DFT results

B3LYP-D4/C-PCM with 12 explicit outer waters run on aqueous [WO3(C6H5O3)(OH)]²⁻, octahedral, singlet, ligand bound by 1 carbonyl O and 1 phenolic O; ligand, in any protonation state: maltolate finished: mean interatomic distance from W to the ligand's phenolic O = 2.177 angstrom, d_mean(W–O_carbonyl) = 2.293 angstrom, average W–O(oxo) bond length = 1.793 angstrom, mean W–O(hydroxido) bond length = 2.053 angstrom, number of solute–H···OH₂ hydrogen bonds to the outer waters = 0.00, number of solute–outer water hydrogen bonds with the solute as acceptor = 10